## Al2SSe2 (space group I41md, No. 109), -3.6% axial strain in the [110] direction
r²SCAN results
mean electron mass: 0.43 m_e